Computed values

At the r2SCAN+D3(BJ) level, the neutral point defect C_i in Ti8AlC4 in C2/m (26-atom cell, from the pure elements) (remark: doubtful: it includes the strain energy of another functional's geometry) shows a defect formation energy of -1.01 eV.